First-principles data

We ran r2SCAN ΔSCF on r2SCAN+rVV10 geometries on a surface Al atom (bonded to 3 O, and to Cl of the adsorbate; 0.4 Å above the adsorbate-free surface's top heavy atom; Al-O 1.71 to 1.81 Å, Al-adsorbate Cl 2.23 Å) beside intact adsorbed SnCl4 on bare α-Al2O3 (0001) substrate (at a coverage of 0.73/nm²) (remark: its lab check passed, but had no case like this; partly dissociated, with a bond stretched by over 18%; its calibration, in a metal, may not carry over; at best metastable, as a reacted form is lower) and found that its core-level Al 2p3/2 binding energy (from the vacuum level of the adsorbate-free surface, calibrated to one measured line) is 78.84 eV.

When a surface Al atom (bonded to 6 Al, and to N of the adsorbate; 0.6 Å above the adsorbate-free surface's top heavy atom; one of 2 alike) beside intact adsorbed Zr(NMe2)4 on clean (111) surface of aluminum (at a coverage of 0.91/nm²) is calculated with r2SCAN ΔSCF on r2SCAN+rVV10 geometries (remark: its lab check passed, but had no case like this), the core-level Al 2p3/2 binding energy (from the Fermi level, calibrated to one measured line) is 72.93 eV, the core-level Al 2p3/2 binding-energy shift (relative to the substrate's own line) is 0.28 eV, the initial-state part of the Al 2p3/2 shift (relative to the substrate's own line) is 0.24 eV and the final-state (screening) part of the Al 2p3/2 shift (relative to the substrate's own line) is 0.04 eV.